First-principles data

compound, space group, system, method, remark, result
Cu3PSe4, P-43m, "As substituting for Se, 1 in 16", HSE06, -, average DOS within approximately ±0.4 eV of the Fermi level 0.221 states/eV per atom
V2MnBr6, C2/m, "sheet, 1 layer", PBEsol+SOC, not the ground state, CBM depth below vacuum 4.29 eV
WV2O6, P42/mnm, -, PBEsol+DMFT, -, maximum long-time d-shell magnetic moment in the paramagnetic phase 1.908 μ_B; maximum instantaneous local moment of a d shell 2.152 μ_B
Bi2SSeTe, C2/m, -, r2SCAN+D3(BJ), -, mean interatomic distance between bismuth and its 6 nearest neighbouring atoms 2.965 Å
GaFe6, R-3m, "(0001)-oriented surface, 11.4 Å thick film", HSE06, -, average DOS within approximately ±0.2 eV of the Fermi level 0.293 states/eV per atom; spin polarization near the Fermi level -19.66 %; highest spin moment of any atom 3.377 μ_B
Cr3As, Pm-3n, -, OFR2, -, average DOS within approximately ±0.4 eV of the Fermi level 0.871 states/eV per atom
CoFeTi2Sb2, I-42d, "(110)-oriented surface, 8.3 Å thick film", PBEsol+DMFT, -, maximum long-time d-shell magnetic moment in the paramagnetic phase 1.365 μ_B; maximum instantaneous local moment of a d shell 2.064 μ_B; quasi-particle mass in units of the bare band mass 1.934
Co23B6, Fm-3m, -, PBEsol+DMFT, -, maximum long-time d-shell magnetic moment in the paramagnetic phase 1.170 μ_B; maximum instantaneous local moment of a d shell 1.757 μ_B
Pd3Ni2Ir, Amm2, -, MS-PBEl, doubtful: it includes the strain energy of another functional's geometry, mixing enthalpy with respect to Amm2 IrNi5 and Amm2 IrPd5 -24.21 meV per atom
Cu2ScO4, I41/a, "neutral interstitial He (He(i)), vs. pure elements, 28 atoms/cell", r2SCAN+D3(BJ), doubtful: it includes the strain energy of another functional's geometry, ΔEf 2.64 eV
Zn3NiZr4, P4/mmm, -, PBEsol, without LO-TO splitting, highest phonon wavenumber at q = 0 (without LO–TO splitting) 205 cm⁻¹
OsCs2Cl5Br, I4mm, "(100)-oriented surface, 10.9 Å thick film", PBEsol, -, work function φ 5.19 eV
RhCoRu2Hf8, I4/mmm, -, MACE-MPA-0 (machine-learned potential), -, K0 152 GPa
Y6SbTe3S2, C2/m, "neutral Te-site vacancy (V(Te)) (site 1 of 2), 36-atom supercell", r2SCAN+SOC, -, average DOS within approximately ±0.4 eV of the Fermi level 0.437 states/eV per atom
LaAt3, Cmcm, "isolated sheet, 1 ML", r2SCAN+D3(BJ), -, theoretical lowest direct band-gap energy E_dir 2.172 eV
SnCo, P63/mmc, "(10-10)-oriented surface, 6.7 Å thick film", r2SCAN, -, average DOS within approximately ±0.2 eV of the Fermi level 0.879 states/eV per atom
Ag25Ge2, I4/mmm, intermediate pair configuration, LDA, doubtful, average DOS within approximately ±0.4 eV of the Fermi level 0.271 states/eV per atom
Al5Cu, P-6m2, "neutral Cu-on-Al antisite (Cu(Al)) (site 2 of 3), 24-atom host supercell, Cu-rich regime", GAM, -, ΔEf -0.11 eV
Cu3BaS3, Pm-3n, "neutral S-site vacancy (V(S)), vs. pure elements, 28 atoms/cell", MACE-MPA-0 (machine-learned potential), -, ΔEf 1.93 eV
Ni2Co5Rh, Pmmn, "(100)-oriented surface, 10.1 Å thick film", r2SCAN, -, average DOS within approximately ±0.2 eV of the Fermi level 0.757 states/eV per atom; spin polarization near the Fermi level -66.53 %; highest spin moment of any atom 2.009 μ_B
HoCd2, P6/mmm, -, PBEsol, -, total magnetic moment per atom 1.22 μ_B/atom
VTa2O6, P42/mnm, "Na at the vanadium position (Na(V)), 1/4 substitution", r2SCAN, not the ground state, net μ_spin per cell 8 μ_B; highest spin moment of any atom 2.094 μ_B
Bi3SbSeTe5, R3m, "As at the Se position (As(Se)), 1/4 substitution", TASK, -, theoretical maximum bandgap in the neighbourhood of the Fermi energy 0.848 eV; theoretical energy separation between the highest filled and lowest empty states 0.000 eV
PdMnS2, R-3m, "(11-20)-oriented surface, 6.2 Å thick film", PBEsol, -, surface energy σ 0.73 J/m2